First-principles data

According to PET-OMat-S+D3(BJ) (machine-learned potential), t-ZrO2 (at 2.5 gigapascals) has a wavenumber of the lowest-lying optical phonon at the Brillouin zone centre (negative if imaginary) of 123.8 cm-1.
At the DFT-PBEsol level, 2H-CuInO2 (-3% (0001) biaxial strain) shows a wavenumber of the lowest-lying optical phonon at the Brillouin zone centre (negative if imaginary) of 36.84 cm-1.
At the DFT (LDA) level, SiCO4 (Cmmm, No. 65) shows a wavenumber of the lowest-lying optical phonon at the Brillouin zone centre (negative if imaginary) of -633.0 cm-1, an average ε∞ of 4.998 and a long-wavelength index of refraction (isotropic average) of 2.236.
At the EAM (force field) level, Ag2Ni3 (R-3m, No. 166) shows a wavenumber of the lowest-lying optical phonon at the Brillouin zone centre (negative if imaginary) of 53.48 cm-1.
At the PET-OMat-S (machine-learned potential) level, Hf2WMo2C5 (R-3m, No. 166) shows a wavenumber of the lowest-lying optical phonon at the Brillouin zone centre (negative if imaginary) of -29.74 cm-1.
According to PET-OMAD-S (machine-learned potential), CsCl-type ScRu (+3% (111) biaxial strain) has a wavenumber of the lowest-lying optical phonon at the Brillouin zone centre (negative if imaginary) of 196.5 cm-1.
At the PET-OMat-S (machine-learned potential) level, Heusler TiFe2Sn (Fm-3m) (-2.4% biaxial strain in the (001) plane, other dimensions held) shows a wavenumber of the lowest-lying optical phonon at the Brillouin zone centre (negative if imaginary) of 233.8 cm-1.
According to DFT-PBE, NiCuAl (F-43m, No. 216) (in the PtCuAl lattice) has a wavenumber of the lowest-lying optical phonon at the Brillouin zone centre (negative if imaginary) of 134.9 cm-1.
At the DFT-PBE level, LiCuS (P63/mmc) (+1% biaxial strain in the (0001) plane) shows a wavenumber of the lowest-lying optical phonon at the Brillouin zone centre (negative if imaginary) of 47.83 cm-1.
According to DFT-PBEsol, ordered Al0.75In0.25P (P-43m, No. 215) (+0.5% (001) biaxial strain) has a wavenumber of the lowest-lying optical phonon at the Brillouin zone centre (negative if imaginary) of 91.51 cm-1.
According to PBE+D3(BJ), 2H-WSe2 (-1.2% (0001) biaxial strain) has a wavenumber of the lowest-lying optical phonon at the Brillouin zone centre (negative if imaginary) of 27.04 cm-1.
According to DFT-PBE, CdPdAl2 (Fm-3m, No. 225) has a wavenumber of the lowest-lying optical phonon at the Brillouin zone centre (negative if imaginary) of 40.80 cm-1.